Formula & Symmetry & Case & Theory & Remark & Classical barrier for hole capture at charge state 0 (configuration-coordinate diagram) [eV] \\
\hline
m-hafnium(IV) oxide & - & Sn–Li complex (Sn$_{\mathrm{Hf}}$–Li$_{\mathrm{i}}$), net spin 0 μB at charge +1 and 1 μB at charge 0 & r2SCAN meta-GGA & one charge is never the lowest (negative U); the host also self-traps holes; such barriers missed their lab check, and real ones can be far lower & 1.52 \\
4H-SiC & P63mc & Mg on Si's site next to Mg on Si's site, on the hexagonal site of Si and the quasi-cubic site of Si, net spin 5 μB at charge +1 and 4 μB at charge 0, in a metastable form at charge 0 & HISS & the spin is unsure; from an extrapolated curve; such barriers missed their lab check, and real ones can be far lower & 0.01 \\